{"formula": "Fe1 Ga1 Pt2", "sg": "I4/mmm", "case": "-1% axial strain in the [001] direction", "xc": "DFT (PBEsol)", "orbital magnetic moment of the most magnetic element [μ_B]": 0.016, "strain-induced change in total energy [meV per atom]": 0.813, "uniaxial normal stress (compression negative) [GPa]": -1.735}
{"formula": "Mn2CoIn", "sg": "F-43m", "case": "+3.6% biaxial strain in the (001) plane, other dimensions held", "xc": "DFT (PBEsol)", "remark": "doubtful", "orbital magnetic moment of the most magnetic element [μ_B]": 0.016, "strain-induced change in total energy [meV per atom]": 25.91, "average in-plane stress (tensile positive) [GPa]": 7.574}
{"formula": "FeCo2Ni", "sg": "I-4m2", "case": "-1.6% biaxial strain in the (001) plane", "xc": "DFT (PBEsol)", "orbital magnetic moment of the most magnetic element [μ_B]": 0.048, "strain-induced change in total energy [meV per atom]": 5.103, "average in-plane stress (tensile positive) [GPa]": -4.736}
{"formula": "Co1 Mn1", "sg": "Pm-3m", "case": "+4.5% axial strain in the [001] direction", "xc": "DFT (PBEsol)", "orbital magnetic moment of the most magnetic element [μ_B]": 0.015, "strain-induced change in total energy [meV per atom]": 14.02, "uniaxial normal stress (compression negative) [GPa]": 8.797}
{"formula": "Co1 Pt2 W1", "sg": "Cmcm", "case": "under 4 GPa", "xc": "r²SCAN+rVV10", "remark": "doubtful", "orbital magnetic moment of the most magnetic element [μ_B]": 0.059}
{"formula": "C2 Fe1 Sc1", "sg": "Amm2", "case": "+1.6% (001) biaxial strain", "xc": "DFT-LDA", "orbital magnetic moment of the most magnetic element [μ_B]": 0.022, "strain-induced change in total energy [meV per atom]": 4.743, "average in-plane stress (tensile positive) [GPa]": 4.810}
{"formula": "Co2 Cu1 Pt1", "sg": "P4mm", "xc": "DFT-LDA", "orbital magnetic moment of the most magnetic element [μ_B]": 0.058}
{"formula": "Al1 Mn1 Pd2", "sg": "I4/mmm", "xc": "DFT (PBEsol)", "orbital magnetic moment of the most magnetic element [μ_B]": 0.026}
{"formula": "Mn3 Sn1", "sg": "Fm-3m", "case": "uniaxial strain ∥ [001]: -4.5%, transverse dimensions constant", "xc": "DFT (PBEsol)", "remark": "not the ground state; doubtful", "orbital magnetic moment of the most magnetic element [μ_B]": 0.021, "strain-induced change in total energy [meV per atom]": -120.4, "uniaxial normal stress (compression negative) [GPa]": -2.922}
{"formula": "RbMnTe2", "sg": "I-4m2", "xc": "DFT-LDA", "orbital magnetic moment of the most magnetic element [μ_B]": 0.096}
{"formula": "Pd6NiBi", "sg": "P4/mmm", "xc": "DFT (PBEsol)", "orbital magnetic moment of the most magnetic element [μ_B]": 0.091, "Poisson's ratio (Hill)": 0.389, "longitudinal wave velocity of the polycrystalline aggregate [km/s]": 4.292, "polycrystalline shear wave velocity [km/s]": 1.827, "Debye temperature Θ_D from the average sound velocity [K]": 248.2}
{"formula": "LaMnSiN", "sg": "P4/nmm", "case": "-3.6% uniaxial strain along [001], other dimensions held", "xc": "r2SCAN meta-GGA", "remark": "doubtful", "orbital magnetic moment of the most magnetic element [μ_B]": 0.018, "strain-induced change in total energy [meV per atom]": 17.20, "uniaxial normal stress (compression negative) [GPa]": -10.15}
{"formula": "Mn1 S2 Te1", "sg": "R-3m", "case": "+1% (0001) biaxial strain", "xc": "r2SCAN meta-GGA", "remark": "doubtful", "orbital magnetic moment of the most magnetic element [μ_B]": 0.003, "strain-induced change in total energy [meV per atom]": 1.500, "average in-plane stress (tensile positive) [GPa]": 1.041}
{"formula": "Co1 Fe2 Ge1", "sg": "F-43m", "case": "-2% (110) biaxial strain", "xc": "DFT (PBEsol)", "orbital magnetic moment of the most magnetic element [μ_B]": 0.033, "strain-induced change in total energy [meV per atom]": 12.34, "average in-plane stress (tensile positive) [GPa]": -9.141}
{"formula": "Co2 Fe1 Ni9", "sg": "P4/mmm", "xc": "DFT-LDA", "orbital magnetic moment of the most magnetic element [μ_B]": 0.058, "Poisson's ratio (Hill)": 0.302, "longitudinal wave velocity of the polycrystalline aggregate [km/s]": 6.519, "polycrystalline shear wave velocity [km/s]": 3.474, "Debye temperature Θ_D from the average sound velocity [K]": 534.5}
{"formula": "Ga1 Mn1 Ni2", "sg": "I4/mmm", "xc": "DFT-LDA", "orbital magnetic moment of the most magnetic element [μ_B]": 0.040}
{"formula": "D03 Fe3Ge", "xc": "DFT (PBEsol)", "orbital magnetic moment of the most magnetic element [μ_B]": 0.031}
{"formula": "Co1 Ge1 Mn1 Rh1", "sg": "F-43m", "case": "uniaxial strain ∥ [111]: +2%, transverse dimensions constant", "xc": "DFT (PBEsol)", "orbital magnetic moment of the most magnetic element [μ_B]": 0.023, "strain-induced change in total energy [meV per atom]": 5.091, "uniaxial normal stress (compression negative) [GPa]": 6.527}
{"formula": "Co4 Nb1 Pt1", "sg": "F-43m", "case": "+3% (001) biaxial strain", "xc": "r2SCAN meta-GGA", "remark": "doubtful", "orbital magnetic moment of the most magnetic element [μ_B]": 0.046, "strain-induced change in total energy [meV per atom]": 20.44, "average in-plane stress (tensile positive) [GPa]": 8.626}
{"formula": "Fe6 Ga1 Ge1", "sg": "P4/mmm", "xc": "DFT (PBEsol)", "orbital magnetic moment of the most magnetic element [μ_B]": 0.058, "Poisson's ratio (Hill)": 0.322, "longitudinal wave velocity of the polycrystalline aggregate [km/s]": 6.104, "polycrystalline shear wave velocity [km/s]": 3.128, "Debye temperature Θ_D from the average sound velocity [K]": 460.8}
{"formula": "Co1 La1", "sg": "P63/mmc", "xc": "DFT (PBEsol)", "orbital magnetic moment of the most magnetic element [μ_B]": 0.028}
{"formula": "L12-ordered CoPt3", "case": "+0.5% axial strain in the [001] direction", "xc": "DFT (PBEsol)", "orbital magnetic moment of the most magnetic element [μ_B]": 0.055, "strain-induced change in total energy [meV per atom]": 0.251, "uniaxial normal stress (compression negative) [GPa]": 1.138}
{"formula": "Cr1 Rh6 Y1", "sg": "P4/mmm", "case": "lattice fixed to that of YCrPt6", "xc": "r2SCAN meta-GGA", "remark": "doubtful", "orbital magnetic moment of the most magnetic element [μ_B]": 0.003}
{"formula": "CoNiCu", "sg": "P3m1", "xc": "DFT (PBEsol)", "orbital magnetic moment of the most magnetic element [μ_B]": 0.068}
{"formula": "TiMnCo2", "sg": "P4/mmm", "xc": "DFT-LDA", "orbital magnetic moment of the most magnetic element [μ_B]": 0.033}
{"formula": "Co2 Cr1 Ge1", "sg": "Fm-3m", "xc": "DFT (PBEsol)", "orbital magnetic moment of the most magnetic element [μ_B]": -0.010}
{"formula": "iron monosulfide (FeS)", "sg": "P-6m2", "case": "under 12 GPa", "xc": "DFT (PBEsol)", "remark": "not the ground state", "orbital magnetic moment of the most magnetic element [μ_B]": 0.040}
{"formula": "Al2 Fe1 Ir2 Mn1 Zr2", "sg": "P-4m2", "xc": "rVV10", "orbital magnetic moment of the most magnetic element [μ_B]": 0.067, "Poisson's ratio (Hill)": 0.310, "longitudinal wave velocity of the polycrystalline aggregate [km/s]": 5.410, "polycrystalline shear wave velocity [km/s]": 2.838, "Debye temperature Θ_D from the average sound velocity [K]": 380.1}
{"formula": "Au2 Fe1 In1", "sg": "Pmmm", "xc": "DFT-LDA", "orbital magnetic moment of the most magnetic element [μ_B]": 0.062, "Poisson's ratio (Hill)": 0.375, "longitudinal wave velocity of the polycrystalline aggregate [km/s]": 3.811, "polycrystalline shear wave velocity [km/s]": 1.705, "Debye temperature Θ_D from the average sound velocity [K]": 227.3}
{"formula": "Co4 Ir1 Ta1", "sg": "F-43m", "case": "-0.75% (001) biaxial strain", "xc": "r2SCAN meta-GGA", "remark": "doubtful", "orbital magnetic moment of the most magnetic element [μ_B]": 0.069, "strain-induced change in total energy [meV per atom]": 1.674, "average in-plane stress (tensile positive) [GPa]": -2.851}
{"formula": "Al1 Co1 Mn1 Pt1", "sg": "F-43m", "case": "+0.5% (110) biaxial strain", "xc": "DFT (PBEsol)", "orbital magnetic moment of the most magnetic element [μ_B]": 0.028, "strain-induced change in total energy [meV per atom]": 0.701, "average in-plane stress (tensile positive) [GPa]": 1.808}
{"formula": "Heusler MnPd2Sn", "xc": "DFT (PBEsol)", "orbital magnetic moment of the most magnetic element [μ_B]": 0.012}